First-principles data

Task: estimate the GGA-PBEsol result for ordered Zr<sub>0.5</sub>Ti<sub>0.5</sub>Si (space group P2<sub>1</sub>/m) ((010)-plane biaxial strain: +0.5%).
Answer: N(E) within ~0.2 eV of E<sub>F</sub> 0.320 states/eV per atom

Task: estimate the GGA-PBE result for Hf<sub>2</sub>Si<sub>2</sub>PI (space group P4mm) (remark: doubtful).
Answer: N(E) within ~0.2 eV of E<sub>F</sub> 0.197 states/eV per atom

Task: estimate the GGA-PBEsol result for MoTa<sub>2</sub>Si<sub>6</sub> (space group C222).
Answer: N(E) within ~0.2 eV of E<sub>F</sub> 0.316 states/eV per atom

Q: What does RPBE give for PdSb (space group P63/mmc) (started as wurtzite)?
A: The N(E) within ~0.2 eV of E<sub>F</sub> is 0.716 states/eV per atom and the E − E(P63/mmc) is 230.6 meV atom⁻¹.

Task: estimate the GGA-PBEsol result for MoRuSi<sub>4</sub> (space group P4/mmm).
Answer: N(E) within ~0.2 eV of E<sub>F</sub> 0.313 states/eV per atom

Task: estimate the PBEsol+D3(BJ) result for Ge2SiC (space group P-4m2).
Answer: N(E) within ~0.2 eV of E<sub>F</sub> 0.058 states/eV per atom

Task: estimate the r²SCAN result for ordered Ta<sub>0.5</sub>Nb<sub>0.5</sub>Co<sub>3</sub> (space group P4/mmm) (at 12 GPa).
Answer: N(E) within ~0.2 eV of E<sub>F</sub> 0.814 states/eV per atom

Q: What does GGA-PBE give for hcp lutetium?
A: The N(E) within ~0.2 eV of E<sub>F</sub> is 1.635 states/eV per atom and the average Fermi velocity is 3.056 10⁵ m/s.